{"compound": "Pd5In", "space_group": "R32", "system": "neutral palladium vacancy defect (next to 3 In and 9 Pd), supercell of 24 atoms, under palladium-rich conditions", "method": "r²SCAN", "formation energy [eV]": 1.0}
{"compound": "Rb2P3", "space_group": "Fmmm", "system": "neutral fluorine interstitial, supercell of 30 atoms, under phosphorus-rich conditions", "method": "SCAN+rVV10", "remark": "doubtful: it includes the strain energy of another functional's geometry", "formation energy [eV]": -3.3}
{"compound": "WMo8Pt3", "space_group": "P2/m", "method": "r²SCAN", "lattice constant a [Å]": 5.592, "lattice constant b [Å]": 3.938, "lattice constant c [Å]": 8.838}
{"compound": "wurtzite MgSe", "space_group": "P63mc", "system": "Hf substituting for Mg, 1 in 24", "method": "r2SCAN+rVV10", "net spin moment of the cell [μB]": 2, "largest spin moment on one atom [μB]": 1.009}
{"compound": "CaAg2GeF8", "space_group": "Cmmm", "system": "(010) surface, 11.4 Å film", "method": "HSE", "mean distance to the nearest neighbour [Å]": 1.983, "distance between the film's outermost nuclei [Å]": 10.31, "shortest distance between two atoms [Å]": 1.784}
{"compound": "La3RhAg2In3", "space_group": "P31m", "system": "neutral Ag vacancy, 27-atom cell", "method": "GGA-PBEsol", "density of states within about 0.4 eV of the Fermi level [states/eV per atom]": 0.892}
{"compound": "In3Se2", "space_group": "R-3m", "method": "r²SCAN", "lattice constant a [Å]": 4.109, "lattice constant c [Å]": 27.68}
{"compound": "NbW3S6Se2", "space_group": "Imm2", "system": "arsenic replacing selenium, 1 of 4 replaced", "method": "r2SCAN+D3(BJ)-ATM+SOC", "remark": "doubtful: it includes the strain energy of another functional's geometry", "substitution energy [eV]": 1.6}
{"compound": "Mg8SiGe3", "space_group": "Pm-3m", "system": "Sb substituting for Ge, 1 in 6", "method": "BEEF-vdW", "substitution energy [eV]": 0.2}
{"compound": "PbSe(10-10) surface", "space_group": "P63/mmc", "system": "7.3 Å thick", "method": "LDA", "electron affinity [eV]": 4.6, "observed": "PbSe (Fm-3m): electron affinity = 4.2 eV"}
{"compound": "Ba5SrS4O2", "space_group": "C2/m", "method": "SevenNet-0 (machine-learned potential)", "remark": "doubtful: the cell and its end members may not have kept one structure", "energy of mixing from Ba5SrO6 and Ba5SrS6 in the C2/m structure [meV/atom]": 80.69}
{"compound": "Ca2Zn2P3", "space_group": "P-1", "system": "O substituting for P (next to 3 Ca and 4 Zn), 1 in 12", "method": "GGA-PBEsol", "remark": "doubtful", "net spin moment of the cell [μB]": 0.336, "largest spin moment on one atom [μB]": 0.025}
{"compound": "Mo9Pt2Ag", "space_group": "P2/m", "method": "MS-B86bl", "density of states within about 0.4 eV of the Fermi level [states/eV per atom]": 0.765}
{"compound": "Sn2PtSe6", "space_group": "C2/m", "method": "HSE06+D3", "mean distance from Se to its 3 nearest neighbours [Å]": 2.628}
{"compound": "TaPt3Se6Te2", "space_group": "P3m1", "system": "neutral selenium vacancy defect (site 1 of 6), relative to the pure elements, supercell of 36 atoms", "method": "rVV10", "formation energy [eV]": 2.3}
{"compound": "CrSnO4(100) surface", "space_group": "I-4m2", "system": "7.6 Å thick", "method": "PBEsol+DMFT", "largest lasting moment of a d shell in the paramagnet [μB]": 1.998, "largest instantaneous moment of a d shell [μB]": 2.364, "mass enhancement of the quasiparticles": 3.722}
{"compound": "V2Sn", "space_group": "I4/mmm", "system": "(101) surface, 6.1 Å film", "method": "LDA", "density of states within about 0.2 eV of the Fermi level [states/eV per atom]": 1.187}
{"compound": "PuS", "space_group": "Fm-3m", "system": "N substituting for S, 1 in 16", "method": "GGA-PBEsol", "remark": "doubtful", "substitution energy [eV]": 1.6}
{"compound": "Tl2HfCl4I2", "space_group": "C2/m", "method": "r²SCAN", "shear modulus (Hill average) [GPa]": 5.01, "Young's modulus (Hill average) [GPa]": 13.37, "highest zone-centre vibration of the computed cell [cm⁻¹]": 316.1, "Poisson's ratio (Hill average)": 0.335, "longitudinal speed of sound in a polycrystal [km/s]": 1.917, "transverse speed of sound in a polycrystal [km/s]": 0.954}
{"compound": "V3Te2", "space_group": "I4/mmm", "method": "PET-OMAD-S (machine-learned potential)", "remark": "doubtful: it includes the strain energy of another functional's geometry", "formation energy [eV/atom]": -0.2}
{"compound": "Y3AgZn2", "space_group": "P4/mmm", "system": "(101) surface, 6.7 Å film", "method": "LDA", "remark": "doubtful: it includes the strain energy of another functional's geometry", "surface energy [J/m2]": 1.7}
{"compound": "Pb3CdSnTe5", "space_group": "Cm", "method": "vdW-DF2", "remark": "doubtful", "electron effective mass [m_e]": 0.13}
{"compound": "chalcopyrite ZnGeAs2", "space_group": "I-42d", "system": "Nb substituting for Ge, 1 in 10", "method": "HSE", "lattice constant a [Å]": 5.698, "lattice constant c [Å]": 11.30, "mean distance from the doped site to its 4 nearest neighbours [Å]": 2.502, "change in volume per atom [%]": 0.720}
{"compound": "KZrSe2F(010) surface", "space_group": "P21/m", "system": "3.8 Å thick", "method": "HISS", "remark": "doubtful: it includes the strain energy of another functional's geometry", "surface energy [J/m2]": 0.4}